Computed values

formula  system  functional  remark  result
α-cristobalite SiO2(101) slab bearing 4.9 single silanols (≡Si-OH) per square nanometer of surface  band of the skeletal bend at C bonded to Mo and O (mixed with the skeletal bend at Mo bonded to five C and O; the 3rd highest in wavenumber of 4 such; one mode per cell) at the reacting site after the step Mo(CO)6 → Mo(CO)5* + CO, slab model with a cell area of 1.6 nm²  DFT (PBEsol)  not checked against measurements; the product may have lower forms; rough, from few k-points  in-plane IR intensity per cell (x + y) 5.4 km/mol
(2×1) Si(001) with H termination everywhere else  band of the Ge-H stretch of GeH2 bonded to two Si (the higher in wavenumber of 2 such; one mode per cell) at the reacting site before the step Cl* + H* → HCl(g) (with both atoms from the first of two neighbouring top atoms that aren't dimerised (SiH-Cl and GeH-H); each site atom also has an outer H), slab model with a cell area of 2.4 nm²  DFT (PBEsol)  not checked against measurements; rough, from few k-points  in-plane IR intensity per cell (x + y) 22 km/mol
Si3N4(0001) (β phase, clean surface)  band of the antisymmetric Si-N stretch of N bonded to Hf and two Si (3 modes per cell) at the reacting site after the step HfCl4 → HfCl3* + Cl*, slab model with a cell area of 1.5 nm²  r²SCAN+rVV10  not checked against measurements; the product may have lower forms  surface-normal component of the infrared intensity per cell 53 km/mol